DFT results

1. C–S pair (neutral atoms, isolated), collision: head-on, energy: CM frame, electronic state: lowest found: scalar-relativistic CCSD(T) (remark: not checked against measurements) distance of closest approach (at 1 eV) 1.157 Å, distance of closest approach (at 3 eV) 1.127 Å, distance of closest approach (at 10 eV) 1.051 Å, distance of closest approach (at 30 eV) 0.923 Å, distance of closest approach (at 100 eV) 0.713 Å, distance of closest approach (at 300 eV) 0.4832 Å